Calculated properties

rhombohedral Al2GaInO6 (space group R3), on the lattice of Sc2InGaO6 / PBEsol (remark: doubtful) / hole mass (harmonic mean over directions) 4.308 m_e
trigonal Mo3Se6Te2W (space group P3m1), +2% uniaxial strain along [1-100] / rev-vdW-DF2 / hole mass (harmonic mean over directions) 1.125 m_e / energy relative to the unstrained cell 3.921 meV/atom / uniaxial stress, positive in tension 2.945 GPa
CrBr2 (space group P-1), +1% biaxial strain in the (001) plane / PBE+D3(BJ) / hole mass (harmonic mean over directions) 2.229 m_e / largest spin moment on one atom 3.391 μB / energy relative to the unstrained cell 0.686 meV/atom / mean in-plane stress, positive in tension 0.562 GPa
tetragonal Cl5Tl3Zn (space group I4/mcm) / PBEsol (remark: doubtful) / hole mass (harmonic mean over directions) 1.220 m_e
monoclinic GeHfO12Si4 (space group C2), at 3 GPa / PBEsol (remark: doubtful) / hole mass (harmonic mean over directions) 2.772 m_e
cryolite-type F6LuNa3 / PBE (remark: doubtful) / hole mass (harmonic mean over directions) 4.934 m_e
tetragonal AlBN2 (space group P-4m2), -1.5% biaxial strain in the (001) plane, other dimensions held / PBEsol (remark: doubtful) / hole mass (harmonic mean over directions) 0.723 m_e
LaLuSc2O6 (space group P-3m1), +1% biaxial strain in the (0001) plane / LAK / hole mass (harmonic mean over directions) 2.122 m_e
tetragonal InN3ScY (space group I4mm) / revPBE / hole mass (harmonic mean over directions) 0.363 m_e
orthorhombic InN3Sc2 (space group Immm), -1.2% uniaxial strain along [100] / AM05 (remark: doubtful) / hole mass (harmonic mean over directions) 0.587 m_e
HgC2Se2 (space group Pc) / PBEsol+D3(BJ) / hole mass (harmonic mean over directions) 0.995 m_e
monoclinic Ga2In3N6Sc (space group C2/m), +2% uniaxial strain along [001] / r2SCAN / hole mass (harmonic mean over directions) 0.619 m_e / energy relative to the unstrained cell 4.208 meV/atom / uniaxial stress, positive in tension 5.935 GPa
rhombohedral AsFeO3 (space group R3m), +6.75% shear strain between [1-100] and [0001] / PBE / hole mass (harmonic mean over directions) 1.306 m_e / largest spin moment on one atom 3.756 μB / energy relative to the unstrained cell 1.863 meV/atom / shear stress 0.726 GPa
tetragonal AgClCsF (space group P4/mmm) / PBEsol (remark: doubtful) / hole mass (harmonic mean over directions) 0.925 m_e
HfZr3Se8 (space group P1) / PBE / hole mass (harmonic mean over directions) 0.339 m_e
trigonal Al2InN6Sc3 (space group P3m1) / LDA / hole mass (harmonic mean over directions) 0.628 m_e
hexagonal ordered In0.5Ga0.5Se (space group P-6m2), +0.8% biaxial strain in the (0001) plane / GLLB-SC / hole mass (harmonic mean over directions) 0.285 m_e
Sr2ZnN2 (space group I4/mmm), -2% biaxial strain in the (100) plane / LDA (remark: doubtful) / hole mass (harmonic mean over directions) 0.696 m_e
monoclinic NbO5Ta (space group Pm), -0.75% biaxial strain in the (001) plane / PBEsol (remark: doubtful) / hole mass (harmonic mean over directions) 2.104 m_e
tetragonal ordered Hf0.75Zr0.25O2 (space group I-42m) / PBEsol (remark: doubtful) / hole mass (harmonic mean over directions) 1.229 m_e
orthorhombic CLi2Sr2Te (space group Pmn21), +1.6% uniaxial strain along [100], other dimensions held / PBEsol / hole mass (harmonic mean over directions) 0.447 m_e / energy relative to the unstrained cell 1.050 meV/atom / uniaxial stress, positive in tension 1.218 GPa
trigonal Mg3S5SeZn3 (space group P3m1), -2.25% uniaxial strain along [11-20] / LDA / hole mass (harmonic mean over directions) 0.410 m_e
PbAsO3 (space group Fm-3m) / PBE / hole mass (harmonic mean over directions) 0.913 m_e
rhombohedral CuGaO6Ti2 (space group R3), -0.8% uniaxial strain along [1-100] / PBE (remark: doubtful) / hole mass (harmonic mean over directions) 5.046 m_e
cubic HfO3Pb (space group Pm-3m) / LDA (remark: doubtful) / hole mass (harmonic mean over directions) 1.624 m_e
MgZn6O7 (space group R3m), +3% biaxial strain in the (0001) plane, other dimensions held / PBEsol+D3(BJ) / hole mass (harmonic mean over directions) 0.527 m_e
trigonal B2NP (space group P3m1) / PBE (remark: doubtful: the gap is so narrow that the bands may be inverted) / hole mass (harmonic mean over directions) 0.318 m_e
monoclinic AlGaMg2O8Sc2 (space group Pm), +1.6% uniaxial strain along [100] / revPBE (remark: doubtful) / hole mass (harmonic mean over directions) 2.109 m_e
monoclinic GeO6Si2 (space group C2) / LDA (remark: doubtful) / hole mass (harmonic mean over directions) 3.402 m_e
trigonal Bi2GeSb2Te7 (space group P3m1), +3% biaxial strain in the (0001) plane, other dimensions held / r2SCAN / hole mass (harmonic mean over directions) 0.121 m_e
orthorhombic CN4Si2 (space group Aea2), -1% biaxial strain in the (001) plane / GFN1-xTB (tight binding) / hole mass (harmonic mean over directions) 2.736 m_e / energy relative to the unstrained cell 2.875 meV/atom / mean in-plane stress, positive in tension -3.221 GPa
rhombohedral Ba2LaO6Ta (space group R-3), -2.25% uniaxial strain along [0001] / PBE (remark: doubtful) / hole mass (harmonic mean over directions) 2.574 m_e